{"formula": "the gas-phase reaction In(mmp)3 → In(mmp)2 + mmp", "case": "mmp: 1-methoxy-2-methyl-2-propoxo", "xc": "PBE0-D3(BJ)", "smallest In-O interatomic distance to the leaving ligand in the reactant [Å]": 2.019, "r_max(In–O), leaving ligand, reactant [Å]": 2.504, "Σ(Wiberg-Mayer bond orders) to the leaving ligand": 0.83, "Bader charge of the leaving ligand in the reactant [e]": -0.65, "electronic dissociation energy to unrelaxed fragments [kJ/mol]": 363}